Heusler SnFeRu2
functional: PBEsol
e-ph-limited resistivity at 300 K, minimised over current direction: 14.86 micro-ohm cm
mean current spin polarization ⟨P⟩ (e-ph scattering only): 38 %
unsigned mean current spin polarisation with phonon scattering alone: 38 %
max. current spin polarization P_max over all directions (e–ph scattering only): 38 %

tetragonal Ga2Pt2Ca (I4/mmm, tetragonal), wavelength: 633, thickness: 10
functional: PBE
lowest plasma energy ħω_p over all polarisations: 4.60 eV
spectral reflectance at 633 nm: 71 %
plasmonic figure of merit −ε′/ε″ at 633 nm: 1.19
CIE L*: 81
CIE a*: 8
CIE b*: 12

monoclinic PbTeO4 (C2/c, monoclinic)
functional: HSE06
theoretical electronic band gap: 3.2 eV

hexagonal PdLi2 (P6/mmm, hexagonal)
functional: r²SCAN
heat of formation: -0.3 eV atom⁻¹

orthorhombic Pb2TlTe2Br (Immm, orthorhombic)
functional: r²SCAN
atomic volume: 36 Å3/atom

hexagonal Ti4InN3 (P6_3/mmc, hexagonal)
functional: PBEsol
minimum plasma frequency over all directions: 1.66 eV
largest principal plasma frequency: 1.87 eV
vF (rms): 2.34 10⁵ m/s
resistivity–mean free path product: 43.7 10⁻¹⁶ Ω m²
ρλ along the best axis: 36.3 10⁻¹⁶ Ω m²
(ρλ)_max (worst axis): 48.7 10⁻¹⁶ Ω m²

HfOsTe (F-43m)
functional: rev-vdW-DF2
magnetization M: 0.0 μB per atom

tetragonal CdSrSi (P4/nmm, tetragonal)
functional: rev-vdW-DF2
volumetric mass density: 4.98 g/cm³
energy relative to the most stable decomposition products: 68 meV per atom
density of states at the Fermi energy: 0.22 per eV per atom